[r2SCAN] interstitial O defect in the near-interface region of a SiO₂/4H-SiC(112̄0) stack, 0.6 Å into the amorphous SiO2 from interface 1, bonded to 2 Si at charge +2, bonded to 2 Si at charge -2 (remark: one site in one model; a metastable level in HSE06; its rebonding leaves an atom further out short of a bond; the defect moves or rebonds away from this site; its depth differs with its charge; the same calculation in HSE06 missed its lab check): ε(0/-1) − E_VBM, 4H-SiC = 2.19 eV
[HSE06] near-interface O vacancy in Al₂O₃/4H-SiC(0001), 0.8 Å into the amorphous Al2O3 from interface 1, the Si face, (0001), of 4H-SiC against Al2O3 (remark: one site in one model; a metastable level; includes a wider rearrangement of the stack; this method missed its lab check): ε(+1/0) − E_VBM, 4H-SiC = 1.04 eV